DFT results

With rigid-ion Morse (force field), we obtain for SrSnO3 (Imma) (+2.4% uniaxial strain along [100]) an energy relative to the unstrained cell of 5.283 meV/atom and a uniaxial stress, positive in tension of 5.234 GPa.